Relaxed structures from a DFT study of the gas-phase oxidative addition Rh(C2H4)Cp + HF → RhH(C2H4)CpF

They can include metastable forms and fragments. Learned potentials proposed many of the starting structures.

A free molecule (7 C, 1 F, 10 H and 1 Rh atoms, singlet), relaxed in ωB97X-D3(BJ):
19
pbc="F F F"
Rh -0.365 0.416 -0.024
C -0.72 0.378 -2.156
H -1.448 1.16 -2.384
H 0.227 0.428 -2.702
C -1.157 -0.818 -1.587
H -2.214 -0.945 -1.338
H -0.55 -1.724 -1.668
C 0.032 -0.41 2.048
H -0.777 -0.602 2.752
C 0.562 -1.335 1.129
H 0.272 -2.38 1.027
C 1.521 -0.631 0.309
H 2.115 -1.065 -0.495
C 1.626 0.705 0.792
H 2.296 1.473 0.408
C 0.663 0.866 1.842
H 0.48 1.769 2.422
F -2.268 0.879 0.223
H -0.295 1.835 -0.596

The reactants' complex (7 C, 1 F, 10 H and 1 Rh atoms, singlet), relaxed in ωB97X-D3(BJ):
19
pbc="F F F"
Rh 0.159 -0.333 -0.141
C -0.986 -0.241 -1.872
H -0.539 -0.661 -2.788
H -1.422 0.749 -2.047
C -1.574 -1.134 -0.918
H -1.496 -2.216 -1.083
H -2.472 -0.834 -0.367
C 0.766 1.724 0.466
H 0.907 2.546 -0.234
C 1.754 0.86 0.961
H 2.814 0.881 0.71
C 1.133 -0.068 1.893
H 1.658 -0.851 2.44
C -0.235 0.23 1.985
H -0.971 -0.268 2.614
C -0.503 1.267 1.007
H -1.468 1.747 0.843
F 1.343 -1.996 -1.387
H 1.131 -1.402 -2.083
